DFT results

[ωB97M(2)//PBE0-D3(BJ)] gas-phase reaction Nb(NEt2)5 + NH3 → Nb(NH2)(NEt2)4 + HNEt2 (remark: not checked against measurements): molar enthalpy of reaction, Δ_rH_m, at 298 K = -11.8 kJ mol⁻¹
[PBE0-D3(BJ)] gas-phase reaction In(OtBu)3 + H2O → In(OH)(OtBu)2 + tBuOH (remark: not checked against measurements): molar enthalpy of reaction, Δ_rH_m, at 298 K = 7.5 kJ mol⁻¹, reaction entropy change at 298 K, 1 bar = 46 J/(mol K)
[CCSD(T)//PBE0-D3(BJ)] the gas-phase reaction Ga(vinyl)3 → GaH(vinyl)2 + C2H2 (remark: not checked against measurements): molar enthalpy of reaction, Δ_rH_m, at 298 K = 165.9 kJ mol⁻¹
[CCSD(T)//PBE0-D3(BJ)] gas-phase reaction Si(CH3)3(OC(CF3)(CHC(CF3)(O))) → Hhfac + Si(CH2)(CH3)2, Hhfac: hexafluoroacetylacetone (enol) (remark: not checked against measurements): 298 K enthalpy of reaction = 294.6 kJ mol⁻¹